Calculated properties

According to SG4, WAl2 (P6422) has an electronic density of states near the Fermi level (within about 0.2 eV) of 0.735 states/eV per atom.
At the SCAN level, V2IrNi2Si4 (P3m1) shows an electronic density of states near the Fermi level (within about 0.2 eV) of 0.387 states/eV per atom, a spin polarisation near the Fermi level of 33.95 % and a highest spin moment of any atom of 0.751 μ_B.
At the MS-B86bl level, Sr2TaO4 (I4/mmm) (uniaxial strain ∥ [100]: +1.5%) shows an electronic density of states near the Fermi level (within about 0.2 eV) of 0.368 states/eV per atom, a strain-induced change in total energy of 2.343 meV per atom and a tension-positive uniaxial stress of 3.457 GPa.
According to LAK, HfZrGeSe6 (P3m1) has an electronic density of states near the Fermi level (within about 0.2 eV) of 0.352 states/eV per atom.
According to DFT (PBEsol), IrPd3Ge2Si2 (P4mm) has an electronic density of states near the Fermi level (within about 0.2 eV) of 0.206 states/eV per atom.
At the DFT-LDA level, TaTe2 (Fmm2) shows an electronic density of states near the Fermi level (within about 0.2 eV) of 0.910 states/eV per atom and a Fermi-surface average of v_F of 2.667 10⁵ m/s.
At the DFT-LDA level, FeCu2Ga (P4/mmm) shows an electronic density of states near the Fermi level (within about 0.2 eV) of 0.417 states/eV per atom, a Fermi-surface average of v_F of 3.366 10⁵ m/s, a spin polarisation near the Fermi level of -31.38 %, a shear modulus (VRH average) of 81.59 GPa, a Young's modulus (Voigt–Reuss–Hill average) of 214.2 GPa and a single-crystal elastic constant C11 of 253.1 GPa.
According to LDA+U, EuCu4P3 (P4/mmm) has an electronic density of states near the Fermi level (within about 0.2 eV) of 0.255 states/eV per atom, a spin polarisation near the Fermi level of -3.77 % and a highest spin moment of any atom of 6.688 μ_B.
At the HSE06 hybrid DFT level, VGe2 (I4/mmm) shows an electronic density of states near the Fermi level (within about 0.2 eV) of 0.319 states/eV per atom, a Fermi-surface average of v_F of 6.535 10⁵ m/s, a shear modulus (VRH average) of 119.8 GPa, a Young's modulus (Voigt–Reuss–Hill average) of 285.9 GPa, a single-crystal elastic constant C11 of 246.9 GPa and a single-crystal elastic constant C12 of 135.9 GPa.
At the r2SCAN+rVV10 level, Pt2Sn3 (P21/m) (+3% biaxial strain in the (010) plane, other dimensions held) shows an electronic density of states near the Fermi level (within about 0.2 eV) of 0.397 states/eV per atom.
At the r2SCAN+rVV10 level, Y2Ni4In3 (P-3m1) shows an electronic density of states near the Fermi level (within about 0.2 eV) of 0.598 states/eV per atom.
At the LAK level, Co2VSi2 (I4/mmm) (remark: doubtful: a missing or small moment may come from starting with too little spin, or none) shows an electronic density of states near the Fermi level (within about 0.2 eV) of 0.534 states/eV per atom.
At the r2SCAN+SOC level, Mg5Zn (Amm2) shows an electronic density of states near the Fermi level (within about 0.2 eV) of 0.306 states/eV per atom.
According to r2SCAN meta-GGA, Nb2GaC (R-3m) has an electronic density of states near the Fermi level (within about 0.2 eV) of 0.429 states/eV per atom and a Fermi-surface average of v_F of 5.043 10⁵ m/s.
At the LAK level, LaIrAs (I41md) (uniaxial strain ∥ [100]: -1.5%) (remark: doubtful: the average over energy may be far from the value at the Fermi level itself, and can even change the other way) shows an electronic density of states near the Fermi level (within about 0.2 eV) of 0.508 states/eV per atom.
According to DFT-LDA, VMn3 (Pm-3m) has an electronic density of states near the Fermi level (within about 0.2 eV) of 1.514 states/eV per atom and a Fermi-surface average of v_F of 3.581 10⁵ m/s.